First-principles data

Ga on In's site in bixbyite In2O3 [Ia-3] (S6-symmetric In site, charge +2, no free-carrier scattering, 1e20 defects/cm³) was studied in HSE06 (partly with r2SCAN force constants) + T-matrix and Boltzmann transport (remark: the same calculation in r2SCAN missed its lab check on dopants that give free carriers; the defect's scattering is probably a little low; rough, as an atom is too loosely held to be harmonic), where its mean phonon-defect scattering rate at 0.5 THz (force-constant perturbation only) equals 0.17 ns⁻¹, its mean phonon-defect scattering rate at 1 THz (force-constant perturbation only) equals 3.0 ns⁻¹, its mean phonon-defect scattering rate at 1.5 THz (force-constant perturbation only) equals 19 ns⁻¹, its mean phonon-defect scattering rate at 2 THz (force-constant perturbation only) equals 82 ns⁻¹, its mean phonon-defect scattering rate at 3 THz (force-constant perturbation only) equals 140 ns⁻¹ and its mean phonon-defect scattering rate at 4 THz (force-constant perturbation only) equals 120 ns⁻¹. Within r²SCAN, a defect pair of P on the Si site and Ge on the Si site in β-Si₃N₄ (charge +1, C1 symmetry, atom: the defect's P, with 4 N as neighbours) is found to have a highest single-atom vibrational wavenumber with all other atoms frozen of 651 cm-1, an Einstein wavenumber along the intermediate principal axis (all other atoms fixed) of 631 cm-1 and an Einstein-oscillator wavenumber ν̃_E for one atom vibrating along its axis of smallest force constant in an otherwise rigid lattice of 607 cm-1. Within RPA@PBEsol//r2SCAN+rVV10, the reaction OH(surface) + HCl(g) → Cl(surface) + H2O(g) on hydroxylated α-Al₂O₃(0001) (15.3 nm⁻² bridging OH) with 15.3 nm⁻² of the OH exchanged for Cl (1.37 nm^2 surface supercell) (remark: not checked against measurements; a rebuilt layer, which a real surface needn't reach) is found to have a ΔEr averaged over coverage from 0 to this value of 0.58 eV. Within ωB97M-V//r2SCAN+rVV10, the reaction O-H* + MoOF4 → O-MoOF3* + HF on hydroxylated monoclinic ZrO₂ (-111) surface with a bridging OH density of 4.5 nm⁻² (simulation cell cross-section 1.33 nm²) (remark: not checked against measurements; other bonds change too) is found to have a reaction energy between isolated reactants and isolated products of -2.36 eV and an energy required to desorb the gaseous product of 0.86 eV. SiClCH₃/NiSi₂(111) (Si-terminated) was studied in optB88-vdW//rev-vdW-DF2 (remark: the same calculation in rev-vdW-DF2 missed its lab check), where its ΔE_form (ref. CH₄(g), SiH₄(g), HCl(g), H₂(g)) equals -0.97 eV. Within r2SCAN+rVV10//rev-vdW-DF2, the reaction Cu(hfac)(cod)* + H* → Cu(cod)* + Hhfac* on Cu(111) (Hhfac: hexafluoroacetylacetone (enol), cod: 1,5-cyclooctadiene, hfac: hexafluoroacetylacetonate) (remark: this method puts whole depositions too far uphill) is found to have a ΔEr (each adsorbed species calculated separately) of 0.20 eV. Within transition-state theory on PBEsol with r2SCAN+rVV10's prefactor, a single Mo adatom on a pseudomorphic W bilayer on Mo(110) (remark: not checked against measurements; the added element's arrangement is assumed) is found to have a jump rate per path along the easiest diffusion direction at 25 °C of 0.056 s⁻¹, a jump rate per path along the easiest diffusion direction at 100 °C of 30 s⁻¹, a jump rate per path along the easiest diffusion direction at 250 °C of 37000 s⁻¹ and a jump rate per path along the easiest diffusion direction at 400 °C of 2e+06 s⁻¹. The reaction O-H* + HfCl4 → O-HfCl3* + HCl (first ligand exchange) on amorphous InGaZnO4 with 6.9 OH per nm² (1.16 nm² cell) was studied in HSE06-D3(BJ)//r2SCAN+rVV10 (remark: r2SCAN+rVV10 missed its lab check on barriers; one patch of a glass that a learned potential made), where its apparent barrier referenced to separated reactants equals -1.71 eV and its reverse activation energy from the adsorbed products equals 0.26 eV. the reaction Nb(Cp)* + H* → Nb* + CpH* on Si-terminated NbSi2(10-12) was studied in harmonic transition-state theory on rev-vdW-DF2 (remark: this method missed its lab check on barriers; the saddle has no imaginary mode on a rigid slab; the saddle is only one stage's, and another may be higher; the barrier may be too low, as DFT didn't follow the whole path; DFT didn't follow the whole path), where its log10 k_fwd (s⁻¹ per site, unit coverages) at 200 °C equals -27.9, its log10 k_fwd (s⁻¹ per site, unit coverages) at 300 °C equals -21.0 and its log10 k_fwd (s⁻¹ per site, unit coverages) at 400 °C equals -16.1. Within r2SCAN+rVV10, a rearranged form of bare β-Ga2O3(010), after adsorbing 5.1 HF per nm² (1.37 nm² cell) (remark: a rebuilt layer, which a real surface needn't reach; from a provisional projection) is found to have a mean ICOHP for F-Ga pairs where the added F binds to 1 Ga of -6.79 eV and an average F–Ga ICOBI of added F atoms coordinated to 1 Ga of 0.62. h-BN (monolayer, free-standing), defect: Be_B was studied in rev-vdW-DF2 (remark: depends on the cell's size; a lower bound, as the guest's own compounds aren't counted; not checked against measurements), where its B-rich formation energy for charge state q = 0, with beryllium supplied from its hcp metal equals 3.23 eV and its N-rich formation energy for charge state q = 0, with beryllium supplied from its hcp metal equals 0.68 eV. the wet-etch step in which aqueous Cl⁻ breaks the Al-O bond of the Al₂O₃ cluster model Al(OH)₂(H₂O)-OAl(OH)₂(H₂O) (3 additional explicit H₂O, etchant at 1 mol L⁻¹, path starting with binding of the new group at the metal center) was studied in LC-ωPBE-D3(BJ)/SMD//B3LYP-D4 (remark: this method missed its lab check; the metal has fewer neighbors than in many solids, so may react far more easily than its film; the metal may hold too few waters; ωB97M-V's barriers on metals are below measured ones; forms with a further bridge, which can be much lower, were left out), where its largest free energy barrier at 25 °C measured from the reactants or any preceding minimum equals 42.1 kJ/mol and its log10 of the reaction rate per bond in 1/s from the Eyring equation at 25 °C with 1 M etchant equals 5.4.